At the r2SCAN+U level, Ca1 Mn5 O24 Sr7 Ti3 (Cm) shows an effective valence band density of states (300 K) of 7.5e+19 cm⁻³, an E(VB) − E(VB−1) in the spin channel of the valence-band maximum of 0.01 eV and an energy offset to the valence-band maximum of the other spin channel of 0.06 eV.
According to r2SCAN+U, Ca1 Co1 O6 Te1 (C2) has an effective valence band density of states (300 K) of 1.5e+20 cm⁻³, an E(VB) − E(VB−1) in the spin channel of the valence-band maximum of 0.24 eV and an energy offset to the valence-band maximum of the other spin channel of 0.16 eV.
According to r2SCAN+U, spinel cobalt ferrite has an effective valence band density of states (300 K) of 8.9e+19 cm⁻³, an E(VB) − E(VB−1) in the spin channel of the valence-band maximum of 0.00 eV and an energy offset to the valence-band maximum of the other spin channel of 0.84 eV.
At the r2SCAN+U level, NaCrF₆ (sodium chromium fluoride) (P1̄) shows an effective valence band density of states (300 K) of 6.9e+20 cm⁻³, an E(VB) − E(VB−1) in the spin channel of the valence-band maximum of 1.31 eV and an energy offset to the valence-band maximum of the other spin channel of 1.35 eV.
At the DFT (r2SCAN) level, Fr₂TlGdF₆ (francium thallium gadolinium fluoride) (Fm3̄m) shows an effective valence band density of states (300 K) of 4.8e+19 cm⁻³, an E(VB) − E(VB−1) in the spin channel of the valence-band maximum of 1.27 eV and an energy offset to the valence-band maximum of the other spin channel of 0.14 eV.
According to r2SCAN+U, Cl6 I2 Rb3 U1 (C2/m) has an effective valence band density of states (300 K) of 3e+20 cm⁻³, an E(VB) − E(VB−1) in the spin channel of the valence-band maximum of 0.05 eV and an energy offset to the valence-band maximum of the other spin channel of 0.00 eV.
At the r2SCAN+rVV10 level, C₁₀H₈Cl₂CuN₂ (C2/c) shows an effective valence band density of states (300 K) of 1.7e+20 cm⁻³, an E(VB) − E(VB−1) in the spin channel of the valence-band maximum of 0.00 eV and an energy offset to the valence-band maximum of the other spin channel of 0.29 eV.
At the r2SCAN+U level, Cd(VO)2(PO4)2 (Fdd2) shows an effective valence band density of states (300 K) of 4.6e+20 cm⁻³, an E(VB) − E(VB−1) in the spin channel of the valence-band maximum of 0.00 eV and an energy offset to the valence-band maximum of the other spin channel of 1.36 eV.